{"formula": "RbAsH₂", "sg": "Pmmn", "xc": "DFT-r2SCAN", "electron effective mass me* along the b direction [m0]": 0.27, "electron mass parallel to the a-axis [m0]": 0.40, "c-axis electron effective mass [m0]": 0.48}